DFT results

An In atom (neighbours O at 2.00, 2.07, 2.08, 2.21 and 2.22 Å; nearest metal Ga at 2.96 Å; 4.88 Å from the defect) at an O vacancy (charge +1; the missing O was bonded to 2 In and 1 Ga; nearest metals Ga at 1.9 Å, In at 2.0 Å, In at 2.5 Å, Ga at 3.3 Å and In at 3.7 Å) in amorphous InGaZnO4 of low density (4.75 g/cm³) was studied in r²SCAN (remark: a learned potential made the glass; this form is never the stable one in HSE06), where its net s spin on the atom (in its PAW sphere) equals 0.002 electrons, its net p spin on the atom (in its PAW sphere) equals 0.002 electrons and its net d spin on the atom (in its PAW sphere) equals 0.001 electrons.